First-principles data

La2P3Pt6 (I41/amd)
functional: r²SCAN
mean interband ε2 from 800 to 2500 nm: 25

Pt5Zr3 (P4/mmm)
functional: r²SCAN
mean interband ε2 from 800 to 2500 nm: 23

CMoV (P3m1)
functional: r²SCAN
mean interband ε2 from 800 to 2500 nm: 32

W2RhPt (Cmmm)
functional: r²SCAN
mean interband ε2 from 800 to 2500 nm: 35

Al7Ir5Y6 (P63/mcm)
functional: r²SCAN
mean interband ε2 from 800 to 2500 nm: 34

Au2Cu5Pd5 (C2/m)
functional: r²SCAN
mean interband ε2 from 800 to 2500 nm: 32

LiPZr (I4/mmm)
functional: r²SCAN
mean interband ε2 from 800 to 2500 nm: 21

Sr3MgGa (Cmcm)
functional: r²SCAN
mean interband ε2 from 800 to 2500 nm: 36

CuSi2Sr (P21/m)
functional: r²SCAN
mean interband ε2 from 800 to 2500 nm: 23

AuBaGa2Si (Imm2)
functional: r²SCAN
mean interband ε2 from 800 to 2500 nm: 28

PdRu2Sc4Sn (R-3m)
functional: r²SCAN
mean interband ε2 from 800 to 2500 nm: 39

AlBa2Bi2 (Ibam)
functional: r2SCAN+rVV10
mean interband ε2 from 800 to 2500 nm: 8.5